Calculated properties

[r2SCAN+rVV10] an S vacancy near the interface of amorphous HfO2 on monolayer WS2, 1.5 Å into the monolayer WS2 from interface 2, at a site bonded to 3 W (remark: one site in one model; shallow levels aren't counted): most stable charge state for E_F at the valence band maximum of monolayer WS2 = 0.00 e, charge state with the lowest formation energy for E_F at the CBM of ML WS2 = -1 e